formula, system, method, electron work function [eV]
ThCr2Si2-type CeIr₂Si₂(100) surface, slab thickness = 8.1 Å, PBEsol, 4.3